Computed values

Task: estimate the r²SCAN shifted to the HSE06 gap result for Ag4SiSe4 (Cm, No. 8).
Answer: theoretical offset of the absorption onset above the band gap 0.64 eV, E_onset (direct absorption, α = 10/μm) 2.14 eV, α at 589 nm (direct transitions only) 8.6 per μm and photovoltaic efficiency limit of a 0.5 μm film from direct optical transitions 16.0 %

Task: estimate the r²SCAN shifted to the HSE06 gap result for Li2PbSiSe2S2 (C2).
Answer: theoretical offset of the absorption onset above the band gap 0.20 eV, E_onset (direct absorption, α = 10/μm) 2.97 eV, α at 589 nm (direct transitions only) 0.00 per μm and photovoltaic efficiency limit of a 0.5 μm film from direct optical transitions 7.1 %

Q: What does r²SCAN+rVV10 shifted to the HSE06 gap give for CaGa2Te4 (I-4, No. 82)?
A: The theoretical offset of the absorption onset above the band gap is 0.28 eV, the E_onset (direct absorption, α = 10/μm) is 2.84 eV, the α at 589 nm (direct transitions only) is 0.00 per μm and the photovoltaic efficiency limit of a 0.5 μm film from direct optical transitions is 10.1 %.

Q: What does r²SCAN shifted to the HSE06 gap give for Ag3NSeO3 (R3c, No. 161)?
A: The theoretical offset of the absorption onset above the band gap is 0.41 eV, the E_onset (direct absorption, α = 10/μm) is 3.69 eV, the α at 589 nm (direct transitions only) is 0.62 per μm and the photovoltaic efficiency limit of a 0.5 μm film from direct optical transitions is 15.1 %.

Task: estimate the r²SCAN+rVV10 shifted to the HSE06 gap result for NbIBrCl2 (Immm, No. 71).
Answer: theoretical offset of the absorption onset above the band gap 0.04 eV, E_onset (direct absorption, α = 10/μm) 2.60 eV, α at 589 nm (direct transitions only) 1.2 per μm and photovoltaic efficiency limit of a 0.5 μm film from direct optical transitions 19.7 %

Q: What does r²SCAN+U shifted to the HSE06 gap give for MgMo2O2(PO4)2 (P-1, No. 2)?
A: The theoretical offset of the absorption onset above the band gap is 0.41 eV, the E_onset (direct absorption, α = 10/μm) is 1.94 eV and the photovoltaic efficiency limit of a 0.5 μm film from direct optical transitions is 17.1 %.

Task: estimate the r²SCAN shifted to the HSE06 gap result for Cs2AuF6 (C2/m).
Answer: theoretical offset of the absorption onset above the band gap 0.06 eV, E_onset (direct absorption, α = 10/μm) 4.67 eV, α at 589 nm (direct transitions only) 0.00 per μm and photovoltaic efficiency limit of a 0.5 μm film from direct optical transitions 3.1 %

Task: estimate the r²SCAN+U shifted to the HSE06 gap result for Mn3O4 (Pbcm, No. 57).
Answer: theoretical offset of the absorption onset above the band gap 0.05 eV, E_onset (direct absorption, α = 10/μm) 2.75 eV, α at 589 nm (direct transitions only) 0.00 per μm and photovoltaic efficiency limit of a 0.5 μm film from direct optical transitions 10.7 %